Computed values

Calculations on an O atom (bonded to 1 In, 1 Ga and 1 Zn; 3.44 Å from the defect) at an O vacancy holding one H (charge -1; as H on metal; the missing O was bonded to 1 In, 1 Ga and 1 Zn; nearest metals Ga at 1.8 Å, Zn at 2.1 Å, In at 2.3 Å, Zn at 2.9 Å and Zn at 3.2 Å) in low-density non-crystalline InGaZnO4 (mass density 5.24 g/cm³) with r2SCAN (remark: not checked against measurements; a learned potential made the glass; it may ionize in a larger cell; metals trap two of the electrons, and in HSE06 such forms are almost never as stable as charge +1; without the cell's charged background, about 0.2 eV higher per unit of positive charge; with the core hole its sign may differ) yield an O 1s binding energy shift in the initial-state approximation, relative to the O mean in the pristine film of 0.02 eV and a defect-induced initial-state shift in the O 1s binding energy of the same atom of 0.12 eV.